Simulation summary

At the GGA-PBEsol level, the (11-20) surface of Si2CGe in P3m1 (6.9 Å film) shows an electron affinity of 4.36 eV.
According to WC, a neutral Li interstitial in Zn2SiO4 in I-42d (28-atom cell) (remark: doubtful) has a net spin moment of the cell of 0.001 μB and a largest spin moment on one atom of 0.000 μB.
At the GGA-PBEsol level, a neutral F interstitial in CaSrF4 in R-3m (24-atom cell) shows a largest shift of a host atom of 0.137 Å.
At the PBE+D3(BJ) level, a nanosheet of Sn2SeS3 in P-3m1 (1 layer) shows a mean distance to the nearest neighbour of 2.610 Å, a height between the outermost atoms of 3.292 Å and a lattice constant a of 7.410 Å.